{"formula": "MgCdZnSe3", "sg": "P6_3mc", "case": "(10-10) slab, t_film = 10.8 Å", "xc": "r²SCAN+D3(BJ)", "surface energy [J/m2]": 0.49}
{"formula": "CdSiN2", "sg": "I-42d", "case": "(110) slab, t_film = 16.9 Å", "xc": "r2SCAN", "surface energy [J/m2]": 1.99}
{"formula": "lutetium cobaltite perovskite", "case": "(100) slab, t_film = 10.8 Å", "xc": "CHGNet 0.3.0 (machine-learned potential)", "surface energy [J/m2]": 0.79}
{"formula": "CuPSe", "sg": "Pnma", "case": "(001) slab, t_film = 8.0 Å", "xc": "r2SCAN", "surface energy [J/m2]": 1.10}
{"formula": "FeCo3Ga2", "sg": "P4/mmm", "case": "(101) slab, t_film = 5.4 Å", "xc": "PBEsol", "surface energy [J/m2]": 2.57}
{"formula": "Y3PdZn3Si2", "sg": "P-62m", "case": "(10-10) slab, t_film = 5.9 Å", "xc": "HSE06", "remark": "doubtful: it includes the strain energy of another functional's geometry", "surface energy [J/m2]": 1.53}
{"formula": "Ti4CuSi4", "sg": "C2/m", "case": "(010) surface, 3.6 Å film", "xc": "LDA", "remark": "doubtful: it includes the strain energy of another functional's geometry", "surface energy [J/m2]": 2.71}
{"formula": "tellurium-I", "case": "(0001) slab, t_film = 11.9 Å", "xc": "BLYP", "remark": "doubtful: it includes the strain energy of another functional's geometry", "surface energy [J/m2]": 0.03}
{"formula": "CdTiTeO6", "sg": "P312", "case": "(11-20) slab, t_film = 7.7 Å", "xc": "r²SCAN+D3(BJ)-ATM", "surface energy [J/m2]": 1.39}
{"formula": "MnAgZn", "sg": "P4/nmm", "case": "(110) slab, t_film = 3.9 Å", "xc": "r2SCAN", "surface energy [J/m2]": 1.60}
{"formula": "MgZn2O3", "sg": "P-3m1", "case": "(11-20) surface, 6.0 Å film", "xc": "HSE06", "surface energy [J/m2]": 1.75}
{"formula": "Mg4AgCu", "sg": "I422", "case": "(100) surface, 9.7 Å film", "xc": "r2SCAN", "surface energy [J/m2]": 1.07}
{"formula": "Pt2Al3", "sg": "P-3m1", "case": "(11-20) slab, t_film = 8.4 Å", "xc": "HSE06", "remark": "doubtful: it includes the strain energy of another functional's geometry", "surface energy [J/m2]": 1.56}
{"formula": "TaPd3", "sg": "Pmmn", "case": "(001) surface, 9.7 Å film", "xc": "r²SCAN+SOC", "surface energy [J/m2]": 1.84}
{"formula": "SrHOI", "sg": "Pnma", "case": "(010) slab, t_film = 10.5 Å", "xc": "r2SCAN", "surface energy [J/m2]": 0.49}
{"formula": "Y2SnC", "sg": "P6_3/mmc", "case": "(11-20) slab, t_film = 5.4 Å", "xc": "PET-OMat-S (machine-learned potential)", "surface energy [J/m2]": 1.05}